We ran HSE06 on r2SCAN geometries on an O atom (bonded to 1 In and 2 Ga; to 2 In and 2 Ga without the defect; 3.94 Å from the defect) at an O vacancy holding one H (charge -1; as H on metal; the missing O was bonded to 2 In, 1 Ga and 1 Zn; nearest metals Zn at 1.9 Å, Ga at 2.0 Å, In at 2.6 Å, In at 2.8 Å and Ga at 3.2 Å) in a-InGaZnO₄ at a low density of 5.53 g/cm³ (remark: such values missed their lab check; a learned potential made the glass; metals trap two of the electrons, and in HSE06 such forms are almost never as stable as charge +1) and found that its nuclear quadrupole coupling constant C_Q of ¹⁷O is -3.01 MHz.